Q: What does r²SCAN give for a Zn atom (bonded to 4 O; 3.39 Å from the defect) at interstitial H (charge +1; as a hydroxyl; nearest metals Ga at 2.3 Å, Zn at 2.6 Å, In at 2.6 Å, Zn at 3.1 Å and Zn at 3.4 Å) in amorphous InGaZnO4 with a low mass density of 5.24 g cm⁻³ (remark: not checked against measurements; a learned potential made the glass; without the cell's charged background, about 0.2 eV higher per unit of positive charge; with the core hole its sign may differ)?
A: The Zn 1s XPS binding energy shift (initial-state approximation) referenced to the mean of all Zn sites in the defect-free film is -0.05 eV and the Zn 1s binding energy shift without final-state effects, relative to the same atom in the absence of the defect is 0.13 eV.